Computed values

At the hybrid DFT (HSE06) level, NbW4Mo in P3m1, trigonal (remark: doubtful: it includes the strain energy of another functional's geometry) shows an E_form of -0.04 eV per atom.